Calculations on TlCs₄Sb₃ [Pmm2] with PET-MAD-S 1.6 (machine-learned potential) (remark: without LO-TO splitting) yield a highest Γ-point phonon frequency of 159 1/cm.

Calculations on C2H8ZnN2O4Te2 [P21/c] (at 8 GPa) with r2SCAN+rVV10 yield an average volume per atom of 10.5 Å3/atom.

With DFT-r2SCAN, we obtain for InMnAu2 [Fm-3m] (on the lattice of MgMnAu2) a total magnetic moment per atom of 1.03 μB per atom.

Calculations on Cd₅ZrSc₄ [P4/mmm] with TM (remark: doubtful: the cell isn't fully relaxed) yield a density of states within about 0.2 eV of the Fermi energy of 0.987 states/eV per atom.

Calculations on ordered Sn₀.₂Ge₀.₈Se [Immm] (ε = +2% along [001], all other strain components zero) with SOGGA11 yield a strain energy per atom of 3.369 meV per atom and a tension-positive uniaxial stress of 2.740 GPa.

Calculations on MnAu₅Ag₄ [P2/m] with BEEF-vdW (remark: not the ground state) yield a density of states within about 0.2 eV of the Fermi energy of 0.325 states/eV per atom, a degree of spin polarisation around E_F of -22.93 % and a largest atomic spin magnetic moment of 3.997 μB.

Calculations on Nb11Ta [Cmmm] with DFT-HSE06 yield a density of states within about 0.4 eV of the Fermi energy of 1.187 states/eV per atom.

With DFT-HSE06, we obtain for rhombohedral bismuth (+1% equibiaxial strain in (101̄0)) a density of states within about 0.2 eV of the Fermi energy of 0.048 states/eV per atom.

With N12, we obtain for Ga2Al3P5 [Cm] (+1.5% uniaxial strain along [100]) a strong-absorption edge at α = 10 × 10⁴ cm⁻¹ of 3.085 eV, a R(589 nm) of 29.20 %, an index of refraction n for 589 nm light of 3.351, an optical constant k at λ = 589 nm of 0.002, an index of refraction n for 193 nm light of 1.278 and an optical constant k at λ = 193 nm of 2.782.

Calculations on TiZnSn [P63/mmc] with DFT-HSE06 yield a density of states within about 0.2 eV of the Fermi energy of 0.380 states/eV per atom, a degree of spin polarisation around E_F of 34.22 % and a largest atomic spin magnetic moment of 1.108 μB.

With DFT-HSE06, we obtain for AlLa₄SiNO₈ [P2₁/c] a θ_D from the mean sound velocity of 435.6 K.

With DFT-r2SCAN, we obtain for MoGa2 [P6222] a lattice parameter along the a axis of 5.303 Å, a unit-cell parameter c of 13.21 Å, a volumetric mass density of 7.289 g/cm3, an average distance from each atom to its closest neighbor of 2.656 Å, a shortest center-to-vertex distance in the Ga coordination polyhedron of 2.645 Å and a distance from Ga to its farthest first-shell neighbor of 3.129 Å.